DFT results

Cs1 F6 Sb1 (R-3), F_i by r2SCAN with HSE06 band edges → number of singly occupied orbitals in the +1 charge state 0.00, number of singly occupied orbitals in the 0 charge state 1, number of singly occupied orbitals in the -1 charge state 0.00